We ran DFT-r2SCAN on Hf substituting for W in tetragonal WFePt2 in #123 (1 in 8) and found that its density of states within about 0.4 eV of the Fermi energy is 0.530 states/eV per atom, its degree of spin polarisation around E_F is -26.14 %, its total spin moment per cell is 28.2 μ_B and its maximum local spin moment is 3.232 μ_B.
When neutral Mo on the Cr site in rhombohedral Mo7Cr in #166 (32-atom cell) is calculated with DFT-r2SCAN, the density of states within about 0.4 eV of the Fermi energy is 0.646 states/eV per atom.
When tetragonal Ba2In5Ga3 in #115 is calculated with DFT (LDA), the density of states within about 0.4 eV of the Fermi energy is 0.321 states/eV per atom.
When orthorhombic Ti4BN2 in #63 is calculated with r2SCAN+D3(BJ)-ATM, the density of states within about 0.4 eV of the Fermi energy is 0.434 states/eV per atom.
We ran SOGGA on Sb substituting for Ir in tetragonal Ti3IrO in #140 (1 in 8) and found that its density of states within about 0.4 eV of the Fermi energy is 0.829 states/eV per atom.
We ran HSEsol on neutral interstitial C in tetragonal TiNbZn2 in #123 (32-atom cell) and found that its density of states within about 0.4 eV of the Fermi energy is 0.460 states/eV per atom.
When I substituting for Te (6-fold site) in a sheet of Bi3Te4 (6.25% I) is calculated with DFT-r2SCAN, the density of states within about 0.4 eV of the Fermi energy is 0.461 states/eV per atom.
When Si substituting for Al in orthorhombic RuNiGaAl in #47 (1 in 8) is calculated with r2SCAN+SOC, the density of states within about 0.4 eV of the Fermi energy is 0.335 states/eV per atom.
We ran HISS on a neutral Mo vacancy in MoRu4Al3 in I4/mmm (32-atom cell) (remark: doubtful) and found that its density of states within about 0.4 eV of the Fermi energy is 0.390 states/eV per atom.
We ran DFT (LDA) on S substituting for N in hexagonal Zr3InN2 in #194 (1 in 12) and found that its density of states within about 0.4 eV of the Fermi energy is 0.454 states/eV per atom.
We ran SOGGA on Pt substituting for Al (site 2 of 2) in Al4Zr2C5 in R-3m (25% Pt) and found that its density of states within about 0.4 eV of the Fermi energy is 0.175 states/eV per atom.
When Au substituting for Ir in monoclinic Y2IrSi in #5 (1 in 7) is calculated with DFT (LDA), the density of states within about 0.4 eV of the Fermi energy is 0.760 states/eV per atom.
We ran HISS on monoclinic Ti7CN6 in #12 and found that its density of states within about 0.4 eV of the Fermi energy is 0.306 states/eV per atom.
When hexagonal Nb2IrAl3 in #194 is calculated with DFT (LDA), the density of states within about 0.4 eV of the Fermi energy is 0.542 states/eV per atom.
We ran DFT-HSE06 on a neutral vacancy on the Sc sublattice (9-fold site) in monoclinic Sc3IrGa3 in #12 (42-atom cell) and found that its density of states within about 0.4 eV of the Fermi energy is 0.469 states/eV per atom.
We ran DFT-PBEsol on neutral Mn on the Ga site in tetragonal TaMnGa2 in #123 (32-atom cell) and found that its density of states within about 0.4 eV of the Fermi energy is 0.570 states/eV per atom, its degree of spin polarisation around E_F is -2.26 % and its maximum local spin moment is 2.862 μ_B.
We ran DFT-PBEsol on a neutral vacancy on the Sr sublattice (next to 6 Pd and 2 Si) in triclinic Sr3Pd3Si in #2 (28-atom cell) and found that its density of states within about 0.4 eV of the Fermi energy is 0.462 states/eV per atom.
We ran DFT-PBEsol on F substituting for N (site 1 of 4) in rhombohedral ZrTi6N7 in #166 (4.76% F) and found that its density of states within about 0.4 eV of the Fermi energy is 0.403 states/eV per atom.
When P substituting for Se in TaMo3S7Se in P3m1 (1 in 4) is calculated with HSE06+D3(BJ), the density of states within about 0.4 eV of the Fermi energy is 0.220 states/eV per atom.
We ran DFT-HSE06 on neutral Te on the Ta site (next to 6 Se) in monoclinic Ta2W2Se7Te in #6 (24-atom cell) and found that its density of states within about 0.4 eV of the Fermi energy is 0.278 states/eV per atom.
When Pt substituting for Au in monoclinic Sr2AuZn5 in #11 (1 in 4) is calculated with DFT-HSE06, the density of states within about 0.4 eV of the Fermi energy is 0.422 states/eV per atom.
We ran BEEF-vdW on a neutral Ta vacancy in TaCo2Ni in P4/mmm (32-atom cell) and found that its density of states within about 0.4 eV of the Fermi energy is 0.860 states/eV per atom, its degree of spin polarisation around E_F is -51.61 %, its total spin moment per cell is 10.78 μ_B and its maximum local spin moment is 0.927 μ_B.
When rhombohedral CaHf4S8 in #166 is calculated with OFR2, the density of states within about 0.4 eV of the Fermi energy is 0.328 states/eV per atom.
When the (0001) face of rhombohedral Ni2Se3 in #167 (7.8 Å film) is calculated with DFT-PBEsol, the density of states within about 0.4 eV of the Fermi energy is 0.694 states/eV per atom.
We ran DFT-r2SCAN on a neutral vacancy on the Sc sublattice (next to 3 S) in rhombohedral Sc8PTe3S3 in #166 (30-atom cell) and found that its density of states within about 0.4 eV of the Fermi energy is 0.501 states/eV per atom.
When monoclinic Sr3CaPd4Cu2Ge6 in #8 is calculated with DFT-r2SCAN, the density of states within about 0.4 eV of the Fermi energy is 0.494 states/eV per atom and the mixing energy relative to Ca2Pd2CuGe3 and Sr2Pd2CuGe3 in the Amm2 structure is 1.085 meV atom⁻¹.
We ran DFT-PBEsol on Al substituting for Mg in tetragonal MgNi4P2 in #136 (1 in 4) and found that its density of states within about 0.4 eV of the Fermi energy is 0.519 states/eV per atom.
When hexagonal LaRh6Sn4 in #187 is calculated with DFT-PBEsol, the density of states within about 0.4 eV of the Fermi energy is 0.489 states/eV per atom.
When orthorhombic Sr2IrAuIn4 in #38 is calculated with DFT-HSE06, the density of states within about 0.4 eV of the Fermi energy is 0.393 states/eV per atom.
We ran vdW-DF3-opt2 on Ca3In4Ge2 in P31m and found that its density of states within about 0.4 eV of the Fermi energy is 0.379 states/eV per atom.
We ran DFT-PBEsol on a neutral vacancy on the Ti sublattice (site 1 of 3) in monoclinic Ti4VO8 in #12 (26-atom cell) and found that its density of states within about 0.4 eV of the Fermi energy is 0.415 states/eV per atom, its degree of spin polarisation around E_F is 46.23 % and its maximum local spin moment is 1.063 μ_B.
When In substituting for Zn in orthorhombic Hf3ZnO in #63 (1 in 6) is calculated with r2SCAN+rVV10, the density of states within about 0.4 eV of the Fermi energy is 0.510 states/eV per atom.